First-principles data

- substitutional Hf impurity at a lattice site 1.8 Å beneath the (100) surface of Cu: r²SCAN+rVV10 on rescaled rev-vdW-DF2 geometries (remark: the same calculation in rev-vdW-DF2 missed its lab check on pure metals) E$_{sub}$ (Hf replacing Cu, solid Hf and Cu as references) 0.16 eV, segregation energy ΔE$_{seg}$ referenced to a like site 5.4 Å beneath the surface (negative values favour this site) -0.13 eV
- BF$_3$/NiSi(010) adsorption system, bare substrate, Pnma axes with b < a and b < c, associative (non-dissociative) adsorption at 0.89 nm⁻²: vdW-DF2 (remark: not checked against measurements; the thin slab distorts; the surface is metastable, as it has a lower form; at best metastable, as a reacted form is lower in r2SCAN+rVV10) E$_{ads}$ (negative for stable adsorption) -0.20 eV
- transition state in the aqueous oxidation of the Ge-H bond of GeH(GeH3)2-H (a cluster model of germanium) by H2O2 with HF, 3 further explicit waters, etchant at 1 mol/L, its parts already together, one-step oxidation; at this point: Ge-O forms, H-O forms, Ge-H breaks, O-O breaks and H transfer: ωB97M-V/SMD//B3LYP-D4 (remark: probably too high, as this functional overestimates saddles with a long O-O bond) Ge-H Wiberg bond order (bond to the leaving group) 0.66, net atomic charge of the germanium centre from intrinsic atomic orbitals 0.20 e, net atomic charge of the leaving H from IAO population analysis 0.02 e, Wiberg bond order of the Ge–O bond being formed 0.12
- amorphous In-Zn oxide (In:Zn = 5:1), O atom (bonded to 4 In; 3.76 Å from the defect) at an O vacancy holding one H (charge +1; as H on metal; the missing O was bonded to 1 In and 2 Zn; nearest metals In at 1.8 Å, Zn at 2.1 Å, Zn at 2.7 Å, In at 3.6 Å and In at 3.6 Å): r2SCAN (remark: such values missed their lab check; a learned potential made the glass) ¹⁷O quadrupolar coupling constant C_Q -2.08 MHz, quadrupole asymmetry parameter η 0.29
- polar dissociation of an isolated GeCl$_2$Br molecule to GeCl$_2$⁺ and Br⁻ by electron impact: ωB97M-V//ωB97X-D3(BJ) (remark: not checked against measurements) thermochemical onset at 0 K 8.16 eV
- non-crystalline SiO$_2$ carrying 4.1 Si-CH$_3$ terminations per nm² of surface, N atom (in a molecule with no bond to the surface; bonded to 2 C and Sn; one of 4 alike) of intact adsorbed Sn(NMe2)4, at a coverage of 0.69/nm²: PBEsol ΔSCF on r²SCAN+rVV10 geometries (remark: not checked against measurements; one small patch, and a learned potential made the glass) N 1s binding energy shift with respect to N bound to 2 C and one Sn in gas-phase TDMASn -0.64 eV
- cell of 16 MgO formula units in the NaCl structure with 4 Be substituting for Mg, (111)-oriented film, -2% biaxial epitaxial strain, one SQS supercell, P1 symmetry, a$_{pc}$ ≤ b$_{pc}$ ≤ c$_{pc}$: PBEsol (remark: not checked against measurements; for one orientation of the dopants; includes local shifts around the defects) mean Mg polar displacement along the a axis 0.030 Å, polar displacement parallel to b averaged over magnesium sites 0.041 Å, avg. Mg polar shift ∥ c 0.016 Å, ionic polarisation (point-charge model, formal valences) 35.9 μC/cm2
- cubic titanium nitride (TiN) in Fm-3m, [010]-oriented step edge on the (100) face, vicinal model: unreconstructed (501), single-height steps, terrace width = 10.5 Å: LDA on rescaled PBEsol geometries (remark: rough, as it depends on the slab's thickness; such dipoles came out smaller than the few measured ones) step dipole moment per repeat unit (positive when it reduces the work function) 0.002 D